Q: What does DFT (PBEsol) give for PbGeTi2O6 in P4/mmm (at the lattice parameters of PbGeHf2O6) (remark: doubtful)?
A: The CBM effective mass is 0.73 mₑ.

Task: estimate the LDA+U result for the cadmium chromium fluoride CdCrF4 in I4/mcm.
Answer: CBM effective mass 0.49 mₑ

Task: estimate the PW91 result for the lanthanum yttrium oxide LaYO3 in C2/m (remark: doubtful).
Answer: CBM effective mass 1.44 mₑ

Q: What does LAK give for brookite (TiO2) ((001)-plane biaxial strain: -0.5%)?
A: The CBM effective mass is 1.50 mₑ.
In the lab, unstrained TiO2 (anatase, I41/amd) shows an electron mass of 1 m_e (approximate).

Q: What does mBJ give for the lead zirconium titanium oxide Pb2ZrTiO6 in Pmm2 (remark: doubtful)?
A: The CBM effective mass is 1.32 mₑ.

Task: estimate the DFT (PBEsol) result for In2GeSiO7 in Cm ((001)-plane biaxial strain: +1.2%).
Answer: CBM effective mass 0.29 mₑ

Task: estimate the DFT-LDA result for alpha-PbF2 in Pnma (remark: doubtful).
Answer: CBM effective mass 0.95 mₑ

Task: estimate the DFT (PBEsol) result for the tin tungsten oxide SnWO5 in I4mm.
Answer: CBM effective mass 0.99 mₑ

Task: estimate the rev-vdW-DF2 result for ordered Sn0.625Ge0.375O in Cm (1.5 GPa).
Answer: CBM effective mass 0.36 mₑ

Task: estimate the mBJ result for Pb2P2S7 in C2 (uniaxial strain ε = +0.5% along [001]) (remark: doubtful).
Answer: CBM effective mass 0.75 mₑ

Q: What does DFT (PBEsol) give for the barium hafnium zirconium oxide Ba3HfZr2O9 in P4/mmm?
A: The CBM effective mass is 0.49 mₑ.

Q: What does r2SCAN meta-GGA give for In4AlP5 in R3m?
A: The CBM effective mass is 0.11 mₑ.

Task: estimate the GFN1-xTB (tight binding) result for W3MoS2Se6 in P3m1.
Answer: CBM effective mass 0.81 mₑ

Task: estimate the GFN1-xTB (tight binding) result for alpha-Si3N4 in P31c (-2.25% biaxial strain in the (0001) plane, other dimensions held).
Answer: CBM effective mass 0.96 mₑ
In experiments on Si3N4 (amorphous), the electron mass is 0.5 m_e (film, approximate value).

Q: What does DFT (PBEsol) give for InAl2PAs2 in I-4m2 (0.5 GPa)?
A: The CBM effective mass is 0.11 mₑ.

Q: What does DFT (PBEsol) give for the strontium aluminum hafnium oxide SrAl2HfO6 in I-42m?
A: The CBM effective mass is 1.15 mₑ.